Computed values

Task: estimate the rVV10 result for triclinic C18H18Br2N2O2 (P-1) (at 2 gigapascals).
Answer: harmonic average of the effective mass of holes over crystal directions 1.918 m₀

Task: estimate the HISS result for LiNb13O33 (C2/m).
Answer: average electron effective mass 0.86 m₀

Q: What does HISS give for orthorhombic BaAg2 (Cmmm)?
A: The density of states within about 0.4 eV of the Fermi energy is 0.382 states/eV per atom, the Hill-averaged shear modulus GH is 14.02 GPa, the aggregate Young's modulus Y (VRH) is 36.50 GPa, the largest normal-mode wavenumber at the simulation cell's Brillouin-zone center is 122.2 cm-1, the isotropic Poisson ratio (VRH) is 0.302 and the polycrystalline longitudinal sound velocity is 2.800 km/s.

Task: estimate the MGGAC result for FeNi3Ag (Cmcm).
Answer: net magnetic moment μ 1.0 μB per atom

Task: estimate the HSE12 result for tetragonal TaNbN (P4/nmm).
Answer: density of states within about 0.2 eV of the Fermi energy 0.358 states/eV per atom

Q: What does SG4 give for cubic RbVN2 (Fd-3m)?
A: The mean atomic volume is 17 Å3/atom.

Task: estimate the r2SCAN result for monoclinic BaSrGeS4 (P21/m) (uniaxial [100] strain of -1.6%) (remark: doubtful).
Answer: average electron effective mass 0.87 m₀

Task: estimate the LDA result for BaCo2Ge (P63/mmc) (at 1.5 GPa) (remark: doubtful).
Answer: mean atomic volume 19 Å3/atom

Q: What does r2SCAN give for RePtS3Se (P3m1) (on the lattice of TaPtS3Se)?
A: The net magnetic moment μ is 0.2 μB per atom.

Task: estimate the PBEsol result for monoclinic Ag2Ga3Sn (C2/m).
Answer: calculated E_gap 0.0 eV

Q: What does v2-sregTM give for tetragonal Mn4NiAl5 (P4/mmm)?
A: The density of states within about 0.2 eV of the Fermi energy is 0.486 states/eV per atom, the spin polarization P close to the Fermi level is -27.59 % and the highest spin moment of any atom is 2.472 μ_B.

Task: estimate the BEEF-vdW result for monoclinic In3TiSn2O6 (C2/m) (C2/m configuration, 56% heteroatomic pairs).
Answer: calculated E_gap 0.0 eV

Task: estimate the r2SCAN result for rhombohedral SnGe12Si (R3m) (at 2 gigapascals).
Answer: relative volume change -2.524 %

Task: estimate the SOGGA result for InGa6Sb5As2 (R3m).
Answer: calculated E_gap 0.0 eV

Q: What does optB86b-vdW give for V3WTi2C6 (P-3m1) (on the lattice of Ta3WTi2C6)?
A: The density of states within about 0.4 eV of the Fermi energy is 0.540 states/eV per atom.

Q: What does PET-OMat-S (machine-learned potential) give for cubic Sn3P4 (P-43m) (same cell size and shape as Ge3P4)?
A: The polycrystalline longitudinal sound velocity is 4.717 km/s, the polycrystalline shear wave velocity is 2.356 km/s and the elastic Debye temperature θD is 286.1 K.

Task: estimate the HSE06 result for orthorhombic Mo2RhAg5 (Amm2).
Answer: calculated E_gap 0.0 eV

Q: What does MACE-MPA-0 (machine-learned potential) give for orthorhombic Au2HgSnS2Te2 (Fmm2)?
A: The mean atomic volume is 30 Å3/atom.

Q: What does PBEsol give for cubic TiIrCuIn (F-43m) (same cell size and shape as ZrIrCuIn)?
A: The c44 is 28.08 GPa, the isotropic Poisson ratio (VRH) is 0.427, the polycrystalline longitudinal sound velocity is 3.660 km/s, the polycrystalline shear wave velocity is 1.302 km/s and the elastic Debye temperature θD is 172.6 K.

Q: What does r2SCAN give for rhombohedral Mn3Ru4Zn (R-3m) (same cell size and shape as Ta3Ru4Zn) (remark: doubtful)?
A: The net magnetic moment μ is 1.1 μB per atom.

Task: estimate the PBEsol result for rhombohedral Hg3Zn2STe4 (R3m).
Answer: mean atomic volume 30 Å3/atom

Q: What does PBEsol give for 1T-tantalum disulphide (P-3m1)?
A: The density of states within about 0.2 eV of the Fermi energy is 0.521 states/eV per atom and the average electron speed at the Fermi level is 5.152 10⁵ m/s.

Q: What does r2SCAN give for tetragonal WAu4 (I4/m) (+2% uniaxial deformation along [100], cell otherwise fixed)?
A: The mean NN distance is 2.838 angstrom, the smallest first-neighbour distance of tungsten is 2.850 angstrom and the distance from W to its farthest first-shell neighbor is 2.910 angstrom.

Q: What does DD-r2SCANH give for orthorhombic BaGa4O7 (Pmn21) (+1% (001) biaxial strain)?
A: The calculated smallest direct gap is 6.123 eV.

Task: estimate the PBEsol result for Sr2CaGa2As4 (C2/m).
Answer: ΔHf -0.8 eV atom⁻¹

Q: What does PBEsol give for DyCu2Pb (Fm-3m)?
A: The density of states within about 0.2 eV of the Fermi energy is 2.252 states/eV per atom, the average electron speed at the Fermi level is 1.011 10⁵ m/s, the spin polarization P close to the Fermi level is -90.01 % and the highest spin moment of any atom is 4.662 μ_B.

Task: estimate the r2SCAN result for tetragonal YbScRh2Te2 (P-4m2).
Answer: a-axis length 4.497 angstrom, unit cell dimension c 6.392 angstrom, density 8.723 g cm⁻³, mean NN distance 2.736 angstrom, smallest first-neighbour distance of rhodium 2.688 angstrom and distance from Rh to its farthest first-shell neighbor 2.833 angstrom

Task: estimate the HISS result for orthorhombic Ag3Cu (Pmmn).
Answer: density of states within about 0.2 eV of the Fermi energy 0.231 states/eV per atom

Task: estimate the SevenNet-0+D3(BJ) (machine-learned potential) result for monoclinic Ga4GeSb2Te (Cm).
Answer: ΔHf -0.1 eV atom⁻¹

Q: What does HSE06 give for orthorhombic Ti2Zn3Al3 (Pmmm)?
A: The density of states within about 0.2 eV of the Fermi energy is 0.259 states/eV per atom.

Task: estimate the r2SCAN result for rhombohedral Pt2NiRu3 (R3m).
Answer: density of states within about 0.2 eV of the Fermi energy 1.153 states/eV per atom

Q: What does PET-OMat-S (machine-learned potential) give for Co2AlCu (P4mm)?
A: The mean atomic volume is 12 Å3/atom.